Simulation summary

K2Ca2AsBi (space group P4mm) was studied in LAK, where its shear modulus (VRH average) equals 11.93 GPa, its VRH-averaged elastic modulus E equals 30.39 GPa, its elastic modulus C11 equals 47.18 GPa, its elastic modulus C12 equals 5.10 GPa and its elastic modulus C13 equals 14.29 GPa.
Ni2Zr3RuSi3 (space group P3m1, trigonal) was studied in SevenNet-0 (machine-learned potential), where its shear modulus (VRH average) equals 24.15 GPa, its VRH-averaged elastic modulus E equals 68.43 GPa, its elastic modulus C11 equals 160.0 GPa, its elastic modulus C12 equals 117.9 GPa, its elastic modulus C13 equals 129.9 GPa and its elastic modulus C33 equals 157.3 GPa.
SnGeSi2O8 (space group Pm) was studied in GGA-PBEsol, where its shear modulus (VRH average) equals 142.2 GPa and its VRH-averaged elastic modulus E equals 357.7 GPa.
Within GGA-PBE, S (space group P3121, trigonal) is found to have a shear modulus (VRH average) of 4.09 GPa, a VRH-averaged elastic modulus E of 10.29 GPa, an elastic modulus C11 of 2.76 GPa, an elastic modulus C12 of 1.07 GPa and an elastic modulus C13 of 1.69 GPa. Measurements on S (Fddd) find a Young's modulus of 19.5 GPa. Measurements on S (amorphous, glassy) find a shear modulus of 2.1 GPa (273 K).
Within PET-MAD-S 1.6 (machine-learned potential), Ti3WSi4 (space group Pmm2, orthorhombic) is found to have a shear modulus (VRH average) of 60.72 GPa and a VRH-averaged elastic modulus E of 160.2 GPa.
Within MACE-MPA-0 (machine-learned potential), R8 Si (remark: doubtful: this method may have relaxed the cell to another structure than the given one) is found to have a shear modulus (VRH average) of 49.93 GPa, a VRH-averaged elastic modulus E of 119.9 GPa, a total energy with respect to the diamond structure of 139.6 meV atom⁻¹, a Hill-averaged Poisson ratio of 0.201, an estimated Vickers hardness (empirical correlation) of 7.539 GPa and a speed of sound (longitudinal, polycrystalline) of 7.256 km s⁻¹. In the lab, Si (Fd-3m) shows a Young's modulus of 169 GPa (along cantilever length), a Vickers hardness of 11.7 GPa (175 g load) and a longitudinal speed of sound of 9.2 km/s. In the lab, Si (diamond cubic, Fd-3m) shows a shear modulus of 63.7 GPa (300 K, square root of c44(c11-c12)/2 from single-crystal constants) and a Poisson's ratio of 0.28 (300 K, (100) orientation).
Within r2SCAN meta-GGA, Al4P2AsSb (space group P-42m, tetragonal) is found to have a shear modulus (VRH average) of 44.14 GPa, a VRH-averaged elastic modulus E of 111.0 GPa, an elastic modulus C11 of 117.0 GPa, an elastic modulus C12 of 56.05 GPa and an elastic modulus C13 of 55.62 GPa.
Within PET-OMat-S (machine-learned potential), B2 NiAl (space group Pm-3m) is found to have a shear modulus (VRH average) of 73.51 GPa and a VRH-averaged elastic modulus E of 190.8 GPa. In experiments on NiAl (Pm-3m), the shear modulus is 71.5 GPa (B2, 298 K) and the Young's modulus is 206 GPa (B2).